Computed values

Crystal & Symmetry & Case & Method & Ionization potential [eV] \\
\hline
AlIn2N6Sc3(100) surface & C2/m, #12 & 13.5 Å thick & PBE & 3.85 \\